When a Zn atom (neighbours O at 1.88, 1.94 and 2.04 Å; H at 1.68 Å; nearest metal Zn at 2.76 Å; 1.68 Å from the defect) at an O vacancy holding one H (charge 0; as H on metal; the missing O was bonded to 2 Ga and 1 Zn; nearest metals Ga at 1.6 Å, Ga at 2.0 Å, Zn at 2.2 Å, Ga at 3.3 Å and Ga at 3.5 Å) in amorphous Ga-Zn oxide (Ga:Zn = 1:1) is calculated with LAK on r²SCAN geometries (remark: a learned potential made the glass; it may ionize in a larger cell; this form is never the stable one in HSE06), the spin-up minus spin-down s-electron count in the atomic PAW sphere is 0.013 electrons, the on-site p spin magnetisation within the PAW radius is 0.018 electrons and the d-orbital spin population in the atom's PAW sphere is 0.006 electrons.